{"formula": "Ni2Al3", "sg": "P-3m1", "case": "substrate-free layer, 0.2 nm thick, parallel to the (11-20) plane, 1 monolayer, 300 K, transport along [0001]", "xc": "RPBE on rescaled r2SCAN geometries", "remark": "not checked against measurements", "G_ball/W (ΔE_F = -0.2 eV) [G₀/nm]": 2.84, "G_ball/W (ΔE_F = -0.1 eV) [G₀/nm]": 3.49, "G_ball/W (ΔE_F = +0.1 eV) [G₀/nm]": 2.97, "G_ball/W (ΔE_F = +0.2 eV) [G₀/nm]": 3.29}
{"formula": "SiFI(ads) → SiI(ads) + F(ads) on CoSi2(110) with mixed Co/Si termination", "xc": "optB88-vdW//rev-vdW-DF2", "remark": "the same calculation in rev-vdW-DF2 missed its lab check", "activation barrier relative to the adsorbed reactant [eV]": 0.83}
{"formula": "zinc-blende InP", "sg": "F-43m", "case": "N on P's site next to interstitial H, charge 0, spin 1/2, about C3v symmetry, nucleus: In with 4 P at 2.55 to 2.56 Å, 4.07 Å from the atom with the most spin, mean of 3 alike", "xc": "PBEsol on HSE06 geometries", "remark": "the isotropic part lacks core polarization", "isotropic part of the ¹¹⁵In hyperfine interaction [MHz]": 168, "¹¹⁵In anisotropic HF coupling A_aniso (A∥ = A_iso + 2A_aniso) [MHz]": 5.94}
{"formula": "reaction Rh(CH2CHCHCH2)(Cp)* → Rh(CH2CHCCH2)(Cp)* + H* on Rh(111) precovered with 1.9 (Cp) per nm²", "case": "A = 1.57 nm²", "xc": "optB88-vdW//rev-vdW-DF2", "remark": "the same calculation in rev-vdW-DF2 missed its lab check on clean surfaces' barriers; DFT didn't follow the whole path", "apparent activation barrier, referenced to the gas-phase reactant [eV]": -0.74}
{"formula": "hexagonal La2O3", "sg": "P-3m1", "case": "Al-on-La substitution complexed with a Zr-on-La substitution, charge 0, spin 1/2, about Cs symmetry, nucleus: Al with 4 O at 1.78 to 1.84 Å, 1 Zr at 3.12 Å and 2 La at 3.23 Å, part of the defect, 3.12 Å from the atom with the most spin", "xc": "r2SCAN on HSE06 geometries", "remark": "this charge is never the stable one", "aluminum-27 nuclear quadrupole coupling eQV_zz/h [MHz]": 9.60, "spin-up minus spin-down electron count in the atom's Voronoi cell [electrons]": 0.009}
{"formula": "zircon-type HfSiO4", "case": "Sb-on-Hf substitution, overall spin moment 1 μB when the defect charge is -2, 0 μB when it is -3", "xc": "HISS", "remark": "one charge is never the lowest (negative U)", "mass-weighted lattice relaxation ΔQ between the -2 and -3 charge states [amu^½ Å]": 10.49, "largest atom displacement on changing charge state, -2/-3 [Å]": 1.38}
{"formula": "the reaction Si2H6* → 2 SiH3* on Si-terminated tetragonal MoSi2(112) precovered with 6.5 Br per nm²", "case": "1.24 nm² cell", "xc": "optB88-vdW//rev-vdW-DF2", "remark": "the same calculation in rev-vdW-DF2 missed its lab check on clean surfaces' barriers; the layer has a lower arrangement that the search missed; the surface itself rearranges; DFT didn't follow the whole path", "apparent activation barrier, referenced to the gas-phase reactant [eV]": 1.36, "coverage-induced shift of the transition-state energy from its clean-surface value, both relative to the gas phase [eV]": 1.16}
{"formula": "gas-phase reaction MoF5I + HI → MoF4I2 + HF", "xc": "ωB97M-V//ωB97X-D3(BJ)", "Eckart tunnelling factor κ at 100 °C for the highest TS": 1.5, "Eckart tunnelling factor κ at 200 °C for the highest TS": 1.3, "Eckart tunnelling factor κ at 300 °C for the highest TS": 1.2, "Eckart tunnelling factor κ at 400 °C for the highest TS": 1.1}
{"formula": "bare, unpassivated NiSi(010) (space group No. 62, Pnma setting, b shortest)", "case": "Zn atom (bonded to 2 C, and to 2 Ni and Si of the surface) of intact adsorbed ZnEt2, coverage = 0.44/nm2", "xc": "r2SCAN+rVV10", "remark": "the thin slab distorts; the surface is metastable, as it has a lower form; at best metastable, as a reacted form is lower", "d_min(Zn–C) [Å]": 2.00, "largest bonded Zn–C distance [Å]": 2.13, "length of the shortest bond from zinc to surface nickel [Å]": 2.40, "length of the longest bond from zinc to surface nickel [Å]": 2.65, "Zn–Si bond length to the surface [Å]": 2.51, "Δz above the uppermost heavy atom of the adsorbate-free surface [Å]": 1.6}
{"formula": "Al diffusion along the coincidence interface of Rh(111) with Al-terminated α-Al2O3(0001)", "case": "near-coincidence 3:1 cell, rotated through 30°, Al2O3 layer under -2.2% and -2.2% in-plane strain", "xc": "RPBE", "remark": "the same calculation in r2SCAN missed its lab check; an idealized interface; the cell's two interfaces act on each other across the thin layer", "segregation energy referenced to the solute's lowest-energy site in bulk Rh (negative values favor segregation) [eV]": -0.35}
{"formula": "initially bare Co(0001), after adsorbing 4.8 Cl per nm²", "case": "0.63 nm² cell", "xc": "r2SCAN+rVV10", "back-bond scission count per cell": 0}
{"formula": "interstitial N at the coincidence interface of B20 CoSi(001) with two sheets of graphene", "case": "1 solute per 0.77 nm², 4:15 surface-cell coincidence, twist 15°, graphene strain 0.8% and -3%", "xc": "r2SCAN+rVV10", "remark": "not checked against measurements; an idealized interface, with no sites tried inside the graphene; r2SCAN probably overstates its magnetism; may not be fully relaxed; the host has moments that may be an artifact; the interface was relaxed in a higher electronic state", "segregation energy at the most stable site, relative to an interstitial site in bulk CoSi (negative = favourable) [eV]": -3.04}